Computed values

When Li2TiCrS4 [P2/m] is calculated with r2SCAN, the atomic volume is 16.2 Å^3/atom.

When KRbPdO2 [C2/m] is calculated with TM, the atomic volume is 16.9 Å^3/atom.